Computed values

clean amorphous InGaZnO4 surface, C atom (in C2H5S; bonded to 2 H, C and S) of reacted EtSH (split into C2H5S (on Zn) and H (on O)), 0.86 nm⁻² coverage by r²SCAN+rVV10 (remark: one small patch, and a learned potential made the glass; other products may be lower) => C-H bond distance 1.09 angstrom, C-C bond distance 1.51 angstrom, C-S bond distance 1.85 angstrom, height relative to the topmost heavy atom of the surface before adsorption 1.1 angstrom